{"compound": "MnCuCoAl", "space_group": "F-43m, #216", "method": "r²SCAN+rVV10", "net magnetic moment [μB/atom]": 1.3}